DFT results

compound	case	functional	remark	result
slab of Si<sub>0.5</sub>Ge<sub>0.5</sub>(100) with OH and H bonded to the Si and Ge atoms of each dimer, respectively, on alternating sides of the row	etch step (*Ge)(*GeH)(*Si)Si(OH) + HF(g) + H2O(g) → (*GeH)(*Si)SiF(OH) + *GeH + H2O(g) (HF breaking the Si-Ge back bond, with H2O as the proton's relay), attack on the 2.39 Å bond of Si, initial distances to O, Si, Ge and Ge of 1.66, 2.36, 2.39 and 2.47 Å respectively, 1.22 nm² slab cell	transition-state theory on r2SCAN+rVV10	this method missed its lab check on barriers; one random arrangement of the alloy	log₁₀ of the surface reaction rate constant k (s⁻¹) from the adsorbed state at 25 °C -16.9; log₁₀ of the surface reaction rate constant k (s⁻¹) from the adsorbed state at 250 °C -4.4; log₁₀ of the surface reaction rate constant k (s⁻¹) from the adsorbed state at 600 °C 2.2
one He atom on free-standing monolayer 1H-MoS2 with a hole of one ring (three Mo and three S columns)	-	transition-state theory on r2SCAN+rVV10	not checked against measurements; the empty sheet may be in a higher spin state; rough, by a factor of ten or more; no tunnelling	log10(rate/s⁻¹) for single-pore barrier crossing from the gas (p = 1 bar, T = 25 °C) 7.1; log10 of the pre-exponential term of the membrane-crossing rate in s⁻¹ per pore, from feed gas at 1 bar and 25 °C 7.6; log10(rate/s⁻¹) for single-pore barrier crossing from the gas (p = 1 bar, T = 400 °C) 7.6; log10 of the pre-exponential term of the membrane-crossing rate in s⁻¹ per pore, from feed gas at 1 bar and 400 °C 7.8